Within DD-r2SCAN + one-dimensional multiphonon theory with HSE06 coupling, a Ga antisite on the Zn site neighboring a native O interstitial in InGaZnO4 in P2/m (cation-ordered structure, total magnetic moment 1 μB for q = 0 and 0 μB for q = -1) (remark: one charge is never the lowest (negative U); depends on where the coupling is taken; such values missed their lab check badly, and real capture can be far faster) is found to have an electron capture cross section by direct multiphonon emission at room temperature for the defect in charge state 0 of 9.8e-17 cm².
Within HISS + one-dimensional multiphonon theory with HSE06 coupling, a native C interstitial neighboring interstitial O in 4H-SiC (net magnetization 0 μB (q = 0), 1 μB (q = -1), metastable geometry for q = 0) (remark: other routes probably dominate; such values missed their lab check badly, and real capture can be far faster) is found to have a direct nonradiative multiphonon hole capture cross section at room temperature, initial charge state -1 of 1.3e-20 cm².
Within HSE06 + one-dimensional multiphonon theory, As on N's site next to F on N's site in wurtzite GaN in P63mc (net spin 1 μB at charge +1 and 0 μB at charge 0) (remark: one charge is never the lowest (negative U); from an extrapolated curve; such values missed their lab check badly, and real capture can be far faster) is found to have a direct nonradiative multiphonon hole capture cross section at room temperature, initial charge state 0 of 1.2e-18 cm², a direct nonradiative multiphonon hole capture cross section at T = 150 K, initial charge state 0 of 4e-19 cm², a direct nonradiative multiphonon hole capture cross section at T = 450 K, initial charge state 0 of 3.8e-18 cm², a C_p (300 K, direct multiphonon capture, defect charge q = 0 before capture) of 1.2e-11 cm³/s and a thermal activation energy of σ_p near 300 K, hole capture by the defect in charge state 0 of 0.06 eV.
Within DD-r2SCAN + one-dimensional multiphonon theory with HSE06 coupling, an Ag atom occupying a Zr lattice site in m-ZrO2 (net magnetization 1 μB (q = +2), 0 μB (q = +1), metastable geometry for q = +1) (remark: the same atoms are lower as another defect; the host also self-traps holes; from an extrapolated curve; such values missed their lab check badly, and real capture can be far faster) is found to have a direct nonradiative multiphonon hole capture cross section at room temperature, initial charge state +1 of 2e-18 cm².
Within DD-r2SCAN + one-dimensional multiphonon theory with HSE06 coupling, an Y atom occupying a Ge lattice site in rutile GeO2 (total magnetic moment 2 μB for q = +1 and 1 μB for q = 0) (remark: from an extrapolated curve; such values missed their lab check badly, and real capture can be far faster) is found to have a direct nonradiative multiphonon hole capture cross section at room temperature, initial charge state 0 of 7.9e-15 cm².
Within HISS + one-dimensional multiphonon theory with HSE06 coupling, a Cu atom occupying a Zn lattice site in wurtzite ZnO (total magnetic moment 2 μB for q = +1 and 1 μB for q = 0) (remark: such values missed their lab check badly, and real capture can be far faster) is found to have a direct nonradiative multiphonon hole capture cross section at room temperature, initial charge state 0 of 5.2e-16 cm².
Within HISS + one-dimensional multiphonon theory with HSE06 coupling, Mg on Al's site next to interstitial H in alpha-Al2O3 in R-3c (net spin 2 μB at charge +2 and 1 μB at charge +1) (remark: it has rearranged away from the named sites; one charge is never the lowest (negative U); such values missed their lab check badly, and real capture can be far faster) is found to have a direct nonradiative multiphonon hole capture cross section at room temperature, initial charge state +1 of 3.2e-18 cm².
Substitutional Si neighboring the vacancy in diamond-cubic Ge (total magnetic moment 1 μB for q = -1 and 2 μB for q = -2) was studied in HSE06 + one-dimensional multiphonon theory (remark: the spin is unsure; the pair isn't bound at some charges; the carrier changes its orbital on the way; other routes probably dominate; such values missed their lab check badly, and real capture can be far faster), where its electron capture cross section by direct multiphonon emission at room temperature for the defect in charge state -1 equals 9.8e-19 cm², its electron capture cross section by direct multiphonon emission at 150 K for the defect in charge state -1 equals 4.6e-21 cm², its electron capture cross section by direct multiphonon emission at 450 K for the defect in charge state -1 equals 8.4e-18 cm², its direct multiphonon electron capture coefficient at room temperature for the defect in charge state -1 equals 2.5e-11 cm³/s and its activation energy of the electron capture cross-section near 300 K, charge state -1 equals 0.16 eV.
A Tc atom occupying a Ti lattice site in antiferrodistortive SrTiO3 (total magnetic moment 3 μB for q = 0 and 2 μB for q = -1) was studied in DD-r2SCAN + one-dimensional multiphonon theory with HSE06 coupling (remark: depends on the cell's size; may include a distortion of the host itself; from an extrapolated curve; such values missed their lab check badly, and real capture can be far faster), where its electron capture cross section by direct multiphonon emission at room temperature for the defect in charge state 0 equals 8.1e-15 cm².
Within HSE06 + one-dimensional multiphonon theory, Rh on Hf's site in HfZrO4 in Pc (net spin 1 μB at charge -4 and 0 μB at charge -5, in a metastable form at charge -5) (remark: it has rearranged away from the named sites; one charge is never the lowest (negative U); the repulsion is overstated; such values missed their lab check badly, and real capture can be far faster) is found to have an electron capture cross section by direct multiphonon emission at room temperature for the defect in charge state -4 of 4.6e-23 cm², an electron capture cross section by direct multiphonon emission at 450 K for the defect in charge state -4 of 6.2e-22 cm², a direct multiphonon electron capture coefficient at room temperature for the defect in charge state -4 of 4e-16 cm³/s and an activation energy of the electron capture cross-section near 300 K, charge state -4 of 0.18 eV.
Within r2SCAN + one-dimensional multiphonon theory with HSE06 coupling, interstitial H next to interstitial H in β-Si3N4 in P63/m (net spin 1 μB at charge -1 and 0 μB at charge -2, in a metastable form at charge -2) (remark: one charge is never the lowest (negative U); the pair isn't bound at some charges; such values missed their lab check badly, and real capture can be far faster) is found to have an electron capture cross section by direct multiphonon emission at room temperature for the defect in charge state -1 of 2.4e-23 cm².
A Ga antisite on the As site neighboring interstitial H in zinc-blende GaAs (total magnetic moment 1 μB for q = 0 and 0 μB for q = -1) was studied in HSE06 + one-dimensional multiphonon theory (remark: other routes probably dominate; depends on where the coupling is taken; such values missed their lab check badly, and real capture can be far faster), where its electron capture cross section by direct multiphonon emission at room temperature for the defect in charge state 0 equals 1.8e-23 cm², its electron capture cross section by direct multiphonon emission at 450 K for the defect in charge state 0 equals 2.4e-22 cm², its direct multiphonon electron capture coefficient at room temperature for the defect in charge state 0 equals 8.7e-16 cm³/s and its activation energy of the electron capture cross-section near 300 K, charge state 0 equals 0.19 eV.